* Ru in P63/mmc, C-S pair (interstitial C and S on Ru's site), 96-site supercell: PBEsol on rescaled r2SCAN geometries (remark: not checked against measurements; the interaction reaches far, so further shells and periodic images may matter; only an order of magnitude, with no vibrational entropy) log₁₀ K$_{eq}$ for the pairing reaction X + Y ⇌ XY at 100 °C (dilute limit, concentrations normalized per host atom) 9.0, log₁₀ K$_{eq}$ for the pairing reaction X + Y ⇌ XY at 400 °C (dilute limit, concentrations normalized per host atom) 5.2
* Mo in Im-3m, C-F pair (interstitial C and F off-centre on a vacant Mo site), 108-site supercell: r2SCAN (remark: not checked against measurements; may include binding to the vacancy beside F; the interaction reaches far, so further shells and periodic images may matter; only an order of magnitude, with no vibrational entropy) log₁₀ K$_{eq}$ for the pairing reaction X + Y ⇌ XY at 100 °C (dilute limit, concentrations normalized per host atom) 20.3, log₁₀ K$_{eq}$ for the pairing reaction X + Y ⇌ XY at 400 °C (dilute limit, concentrations normalized per host atom) 11.0